First-principles data

[DFT-PBE] VNbS4 (P2/m) (remark: doubtful: it includes the strain energy of another functional's geometry): energy relative to the Cmmm structure = -7.58 meV/atom